DFT results

Q: What does hybrid DFT (HSE06) give for Ti₂CO₂ [I4̄m2, No. 119] (under 3 GPa)?
A: The theoretical smallest valence-to-conduction band gap at the same k-point is 1.726 eV.

Q: What does DFT (r2SCAN) give for WReO₆ [P4/mmm, No. 123] (remark: doubtful: it includes the strain energy of another functional's geometry)?
A: The formation energy is -2.0 eV per atom.

Task: estimate the CHGNet 0.3.0 (machine-learned potential) result for LiCr₂InF₈ [I422, No. 97] ((001)-plane biaxial strain: -1.2%).
Answer: average volume per atom 12 Å3/atom

Q: What does DFT-PBEsol give for Zr₃CrN₄ [C2/m, No. 12] (under 10 GPa)?
A: The lattice parameter along the a axis is 5.261 Å, the unit-cell edge length b is 3.058 Å, the cell length c is 10.86 Å, the mass per unit volume is 7.255 g cm⁻³, the average nearest-neighbour interatomic distance is 2.201 Å and the mean bond length between the Zr site and its 6 nearest neighbours is 2.264 Å.

Q: What does SevenNet-0 (machine-learned potential) give for SrSc2ZrO6 [R32]?
A: The wavenumber of the lowest-lying optical phonon at the Brillouin zone centre (negative if imaginary) is -242.8 1/cm.

Task: estimate the DFT (r2SCAN) result for Sc₃YAl₂N₆ [Cm, No. 8].
Answer: mh* (harmonic average over directions) 0.664 m_0

Task: estimate the PET-MAD-S 1.6 (machine-learned potential) result for Cu₂HgTiTe₄ [I4̄2m, No. 121].
Answer: average volume per atom 29 Å3/atom

Task: estimate the DFT-PBE result for GaAlP2 [P3m1] (at 0.5 GPa).
Answer: wavenumber of the lowest-lying optical phonon at the Brillouin zone centre (negative if imaginary) 92.16 1/cm

Task: estimate the DFT (r2SCAN) result for Ni₄SiGe₃ [Pm, No. 6] (+1.5% [100] uniaxial strain).
Answer: average volume per atom 13 Å3/atom

Q: What does HSE06@PBE give for PbZrO3 [Amm2] (+0.75% uniaxial strain along [010])?
A: The theoretical VBM–CBM gap is 3.6 eV.

Q: What does DFT-PBEsol give for MgZnSe2 [Pmn21]?
A: The mass per unit volume is 4.239 g cm⁻³, the average nearest-neighbour interatomic distance is 2.474 Å, the lattice parameter along the a axis is 4.082 Å, the unit-cell edge length b is 7.146 Å, the cell length c is 6.651 Å and the mean bond length between the Se site and its 4 nearest neighbours is 2.509 Å.

Q: What does LDA+SOC give for Te [Pm3̄m, No. 221] (under 4.5 GPa)?
A: The D(E) averaged from about 0.2 eV below to about 0.2 eV above EF is 0.534 states/eV per atom.

Task: estimate the PBE+rVV10L result for Ba₂TiRuO₆ [Fm3̄m, No. 225].
Answer: formation energy -2.6 eV per atom

Q: What does DFT-PBEsol give for GaAlBi₂ [Pmc2₁, No. 26]?
A: The formation energy is 0.1 eV per atom.

Q: What does PET-MAD-S 1.6+D3(BJ) (machine-learned potential) give for CdZnCl2Br2 [Cm]?
A: The average volume per atom is 25 Å3/atom.

Task: estimate the DFT-PBEsol result for TaW₂N₃ [P6̄m2, No. 187] (-1% [0001] uniaxial strain).
Answer: avg. transverse strain εT 0.282 %